DFT results

oxygen interstitial near the heterointerface of an amorphous HfO2 film on amorphous InGaZnO4, 3.2 Å into the amorphous HfO2 from interface 2, bonded to 1 Hf + 1 O at charge +2, bonded to 1 Ga + 2 In + 1 Zn at charge -2 / HISS (remark: one site in one model; a metastable level in HSE06; the glass itself may hold the carrier; the defect moves or rebonds away from this site; its depth differs with its charge; the same calculation in HSE06 missed its lab check) / Fermi level above the amorphous InGaZnO4 VBM at which charge states +1 and 0 have equal formation energy 0.98 eV
N_O + H near the interface of amorphous Al2O3 on amorphous InGaZnO4, 6.5 Å deep in a-InGaZnO4, measured from interface 1 / TASK (remark: one site in one model; a metastable level in HSE06; the glass itself may hold the carrier; the passivant doesn't stay bonded at the defect; includes a wider rearrangement of the stack; an unsure charge correction; its depth differs with its charge; the same calculation in HSE06 missed its lab check) / Fermi level above the amorphous InGaZnO4 VBM at which charge states +6 and +5 have equal formation energy 1.60 eV / Fermi level above the amorphous InGaZnO4 VBM at which charge states +5 and +4 have equal formation energy 0.30 eV
Cu-on-Ga substitutional defect near the amorphous SiO2/amorphous InGaZnO4 heterointerface, 2.8 Å deep in a-InGaZnO4, measured from interface 1 / DFT-HSE06 (remark: one site in one model; a metastable level; involves a charge at which the stack's own anions bond to each other) / Fermi level above the amorphous InGaZnO4 VBM at which charge states +1 and 0 have equal formation energy 1.42 eV